IrP (space group Pnma, no. 62) by r²SCAN => formation energy -0.44 eV per atom
NiCu3O6 (space group Cmmm, no. 65) by HSE06 (remark: doubtful: it includes the strain energy of another functional's geometry) => formation energy -0.40 eV per atom
LaNi2S4 (space group I4_1/a, no. 88) by PBEsol => formation energy -0.95 eV per atom
Co4In3Sn3 (space group P2/c) by PBEsol => formation energy -0.06 eV per atom